Compound & Case & Theory & Remark & Result \\
\hline
IrCl(CO)3 adsorbed on Ir(111) precovered with 7.8 Si per nm² & 1.03 nm² cell & rev-vdW-DF2 & this method missed its lab check on clean surfaces; a bond is so stretched that an adsorbate may be little more than its pieces; it may split as it lands & binding energy to the surface (negative if bound) -2.48 eV; adsorption energy penalty vs. the clean surface (positive = weaker binding) 0.85 eV \\
CH3CH(CH3)OH adsorbed on Ru(0001) precovered with 9.8 CO per nm² & 1.02 nm² cell & RPBE//rev-vdW-DF2 & the same calculation in rev-vdW-DF2 missed its lab check on clean surfaces & binding energy to the surface (negative if bound) 0.50 eV; adsorption energy penalty vs. the clean surface (positive = weaker binding) 0.52 eV \\
MoO₂Br₂ on the N(CH₃)₂-modified Mo₃Si(110) slab (silicon termination, initial N(CH₃)₂ surface density 3.7 per nm²) & 1.35 nm² cell & rev-vdW-DF2 & this method missed its lab check on clean surfaces; the layer rearranges into a higher form than its reference, and a lower one may exist; the search may have missed a lower arrangement of the layer & binding energy to the surface (negative if bound) -2.63 eV \\
N₂H₄ adsorbed on hydroxylated monoclinic HfO₂(1̄11), with 2.3 terminal OH, 2.3 bridging OH and 2.3 H₂O per nm² & coverage 0.76 per nm², intact & rev-vdW-DF2//r2SCAN+rVV10 & not checked against measurements & ΔE_ads (negative means binding) -1.34 eV \\
GaMe3 adsorbed on β-Si3N4(10-10) with 4.5 NH2 and 4.5 NH per nm² & coverage 0.76 per nm², intact & HSE06-D3//r2SCAN+rVV10 & not checked against measurements & ΔE_ads (negative means binding) -1.28 eV \\
CH₃ adsorbed on the Mo(321) surface at an ethylbenzene precoverage of 1.2 nm⁻² & 1.67 nm² cell, PhEt: ethylbenzene & r2SCAN+rVV10//rev-vdW-DF2 & the same calculation in rev-vdW-DF2 missed its lab check on clean surfaces & binding energy to the surface (negative if bound) -2.79 eV \\
HNMe2 adsorbed on GaN(0001), with H on three in four of the top Ga atoms & coverage 0.95 per nm², intact & r2SCAN+rVV10 & not checked against measurements; the slab has an unscreened polarization field; a bond of the surface opens & ΔE_ads (negative means binding) -1.84 eV \\
CH₃CH₂I* on hfac-precovered Rh(111) (1.3 hfac/nm²) & 1.57 nm² cell, hfac: hexafluoroacetylacetonate & optB88-vdW//rev-vdW-DF2 & the same calculation in rev-vdW-DF2 missed its lab check on clean surfaces & binding energy to the surface (negative if bound) -1.66 eV \\
Al(CH3CH(CH2)CH3)3 adsorbed on Al-terminated RuAl(100) precovered with 3.7 Cl per nm² & 1.61 nm² cell & r2SCAN+rVV10//rev-vdW-DF2 & the same calculation in rev-vdW-DF2 missed its lab check on clean surfaces & binding energy to the surface (negative if bound) -2.27 eV; adsorption energy penalty vs. the clean surface (positive = weaker binding) -0.45 eV \\
SiH₂I₂ on the Si-terminated RhSi(011) surface (MnP type, axes b < a < c) with a precoverage of 15.2 F per nm² & 1.58 nm² cell & optB88-vdW//rev-vdW-DF2 & the same calculation in rev-vdW-DF2 missed its lab check on clean surfaces; the surface itself rearranges; the layer rearranges into a lower form than its reference; an adsorbed state may be short-lived; the layer has a lower arrangement that the search missed; may include a further rebuilding of the surface; the layer is metastable & binding energy to the surface (negative if bound) -0.58 eV \\